Simulation summary

| Crystal | System | Theory | Remark | Result |
|---|---|---|---|---|
| bare amorphous InGaZnO4 | P atom (bonded to 3 H, and to Zn of the surface) of intact adsorbed PH3, coverage 0.86 per nm² | PBEsol ΔSCF on r2SCAN+rVV10 geometries | not checked against measurements; one small patch, and a learned potential made the glass | core-level P 2p3/2 binding-energy shift (relative to P bonded to 3 H in gaseous PH3) 0.74 eV |
| amorphous HfO2 with 6.7×10¹⁴ OH/cm² | reaction InMe3 → InMe2* + Me* (InMe3 = trimethylindium), 1.19 nm² cell | r2SCAN+rVV10 | one patch of a glass that a learned potential made | length of the new In-O bond in the product 2.18 Å; length of the new C-Hf bond in the product 2.34 Å |
| gaseous BH(OEt) | name: ethoxohydridoboron | ωB97M-V//ωB97X-D3(BJ) | - | B 2p share of the orbital emptied by vertical ionization 52 %; B 2s share of the orbital emptied by vertical ionization 22 %; O 2p share of the orbital emptied by vertical ionization 10 %; H 1s share of the orbital emptied by vertical ionization 6 %; share of the orbital emptied by vertical ionization that lies outside the free atoms' occupied shells 9 %; root-mean-square radius of the orbital emptied by vertical ionization 1.4 Å |
| H2/α-cristobalite SiO2(101) with 4.9 Si–CH3 nm⁻² | coverage 0.61 per nm², intact | r2SCAN+rVV10 | not checked against measurements | adsorption energy (negative if bound) -0.05 eV |
| gas-phase dissociation W(CO)4(CNMe)⁻ → W(CO)3(CNMe)⁻ + CO | CNMe: methyl isocyanide | ωB97M-V//ωB97X-D3(BJ) | not checked against measurements | dissociation energy at 0 K 1.97 eV |
| IrO(MeCp) adsorbed on Ir(211) | - | rev-vdW-DF2 | - | shortest bond from adsorbate Ir to surface Ir 2.56 Å; shortest bond from adsorbate C to surface Ir 2.19 Å; shortest bond from adsorbate O to surface Ir 2.04 Å; longest C-C bond length within the adsorbate 1.50 Å; Ir-C bond length within the adsorbate 2.12 Å; Ir-O bond length within the adsorbate 1.89 Å |
| SrMoO3/t-KNbO3 (P4mm)/SrMoO3 (001) junction with MoO2-terminated electrodes at zero bias (short circuit) | 17 cation planes thick, ending in KO, cubic perovskite SrMoO3 strained to fit the film, abrupt single-domain model, planes counted from the interface that the polarization points away from | r2SCAN+rVV10 | not checked against measurements | mean cation Bader charge in cation plane 7 0.83 e; mean cation Bader charge in cation plane 8 2.86 e; mean cation Bader charge in cation plane 9 0.83 e; mean cation Bader charge in cation plane 10 2.85 e; mean cation Bader charge in cation plane 11 0.83 e; mean cation Bader charge in cation plane 12 2.85 e |
| loss of H⁻ from SiHFCl on gas-phase electron attachment to leave neutral SiFCl | - | PBE0-D3(BJ)//ωB97X-D3(BJ) | not checked against measurements | thermochemical threshold energy at 0 K 1.37 eV |
| β-Si3N4(0001) with 6.0 OH/nm² and 6.0 NH/nm² | reaction O-H* + HfCp(OMe)3 → O-Hf(OMe)3* + CpH (HfCp(OMe)3 = (cyclopentadienyl)trimethoxohafnium), 1.50 nm² cell | r2SCAN+rVV10 | the slab has a lower form | H-C distance at the transition state (a bond that the reaction forms) 1.36 Å; Hf-O distance at the transition state (a bond that the reaction forms) 2.14 Å; O-H distance at the transition state (a bond that the reaction breaks) 1.29 Å; lower bound on the transition state's imaginary frequency 1071 cm-1 |
| F-covered amorphous Al2O3 (7.2 F atoms/nm²) | reaction Al(Me2amd)2* + F* → Al vacancy + AlF(Me2amd)2(g) (Me2amd = N,N'-dimethylacetamidinate) at a top Al atom (originally bonded to 2 O and 2 F), 1.11 nm² cell | HSE06-D3(BJ)//r2SCAN+rVV10 | not checked against measurements; crowded by its periodic images; one patch of a glass that a learned potential made; the surface is metastable, as it has a lower form | desorption energy of the etch product 3.21 eV |
| reaction SiH4* + Cl* → SiH3* + HCl* on Co/Si-terminated CoSi(100) precovered with 8.5 Cl per nm² | 1.17 nm² cell | harmonic transition-state theory on r2SCAN+rVV10//rev-vdW-DF2 | the same calculation in rev-vdW-DF2 missed its lab check on clean surfaces' barriers; the surface itself rearranges; the layer rearranges into a higher form than its reference, and a lower one may exist; the barrier may be too high, as the path starts above the reactants' lowest state; the slab's lower magnetic state isn't used | log10 of the forward rate constant in s⁻¹ (200 °C, per site at unit coverages) -9.2; log10 of the forward rate constant in s⁻¹ (300 °C, per site at unit coverages) -5.8; log10 of the forward rate constant in s⁻¹ (400 °C, per site at unit coverages) -3.5 |
| Ir5 cluster on W(110) | unreacted with the surface | RPBE | the same calculation in r2SCAN+rVV10 missed its lab check | energy of the heaped or upright form less the flat-lying form 3.15 eV |